Calculated properties

formula, symmetry, system, method, potential energy relative to the perfect crystal at 59.18 fs [eV], potential energy relative to the perfect crystal at 86.93 fs [eV], potential energy relative to the perfect crystal at 131.98 fs [eV], potential energy relative to the perfect crystal at 193.94 fs [eV], potential energy relative to the perfect crystal at 291.44 fs [eV], potential energy relative to the perfect crystal at 433.94 fs [eV]
GaSb, F-43m, "recoiling Ga atom, bonded to 4 Sb, 144-atom cell at 0 K, kicked along [-1 0.15 0.55], 46° from pointing at a bonded neighbour, on a line that passes 1.2 Å from the Sb atom 4.9 Å ahead, one trajectory after a recoil of 24.8 eV", r²SCAN molecular dynamics, 10.42, 9.18, 14.34, 17.63, 17.57, 14.66